1. scandium trialuminide in Pm-3m, No. 221, Cl randomly substituted for Al, concentration 16% on the aluminum sublattice, 12.0 per 100 sites overall: DFT (PBEsol) (remark: many defects may have changed form on relaxing) electronic density of states at the Fermi energy, N(E_F) 0.43 states/(eV atom)
2. amorphous oxide of Ga and Zn in the atomic ratio 2:1, Ga atom (bonded to 4 O; 2.70 Å from the defect) at an O vacancy holding one H (charge -1; as H on metal; the missing O was bonded to 3 Ga; nearest metals Ga at 1.2 Å, Ga at 1.8 Å, Ga at 2.8 Å, Ga at 2.9 Å and Zn at 3.5 Å): LAK on r2SCAN geometries (remark: such values missed their lab check; a learned potential made the glass; metals trap two of the electrons; the sign means little, as η is near 1) ⁷¹Ga quadrupolar coupling constant C_Q -14.4 MHz